DFT results

| formula | space group | system | theory | remark | result |
|---|---|---|---|---|---|
| wurtzite ZnO | - | shear strain of +4.5% between the [11̄00] and [112̄0] directions | r2SCAN | - | total energy per atom referenced to zero strain 3.030 meV/atom; τ 1.832 GPa |
| SiGe | P2₁ | uniaxial strain ε = -2% along [100] | Tersoff (force field) | - | total energy per atom referenced to zero strain 2.098 meV/atom; applied uniaxial stress (σ > 0 for tension) -1.663 GPa |
| In₂AlAsSb₂ | I4̄m2 | (001)-plane biaxial strain: +3% | PET-OMat-S (machine-learned potential) | - | total energy per atom referenced to zero strain 10.97 meV/atom; direction-averaged in-plane stress σip (positive for tension) 1.783 GPa |
| Zr₃S₃SeTe₂ | Cm | (001)-plane biaxial strain: -3% | r2SCAN+D3(BJ) | - | total energy per atom referenced to zero strain 23.15 meV/atom; direction-averaged in-plane stress σip (positive for tension) -4.839 GPa |
| Sr₂WO₅ | C2/c | (001)-plane biaxial strain: +2.4% | GAM | doubtful | total energy per atom referenced to zero strain 7.524 meV/atom; direction-averaged in-plane stress σip (positive for tension) 3.584 GPa |
| beta-As2Te3 | R-3m | -1.5% uniaxial strain along [0001] | r2SCAN+D3(BJ) | - | total energy per atom referenced to zero strain 0.553 meV/atom; applied uniaxial stress (σ > 0 for tension) -0.429 GPa |
| MgO | P3m1 | shear strain of +2.4% between the [11̄00] and [112̄0] directions | rigid-ion Morse (force field) | - | total energy per atom referenced to zero strain 0.580 meV/atom; τ 0.636 GPa |
| Mg₃ZnO₄ | P3m1 | (0001)-plane biaxial strain: +1.5% | PBEsol | - | total energy per atom referenced to zero strain 3.650 meV/atom; direction-averaged in-plane stress σip (positive for tension) 3.393 GPa |
| LiScSn₂O₆ | R3 | uniaxial strain ε = -1.2% along [0001] | PET-OMat-S (machine-learned potential) | - | total energy per atom referenced to zero strain 0.888 meV/atom; applied uniaxial stress (σ > 0 for tension) -2.138 GPa |
| GeSi₃ | I4̄2d | +3% axial strain along [100] at fixed cross-section | GFN1-xTB (tight binding) | - | total energy per atom referenced to zero strain 7.509 meV/atom; applied uniaxial stress (σ > 0 for tension) 3.471 GPa |
| Si₇Ge₉ | P3m1 | uniaxial strain ε = +0.8% along [0001] | PET-OMat-S (machine-learned potential) | - | total energy per atom referenced to zero strain 0.642 meV/atom; applied uniaxial stress (σ > 0 for tension) 1.204 GPa |
| AuInTe2 | P1 | +1.6% biaxial strain in the (001) plane | PBEsol | - | total energy per atom referenced to zero strain 2.663 meV/atom; direction-averaged in-plane stress σip (positive for tension) 0.867 GPa |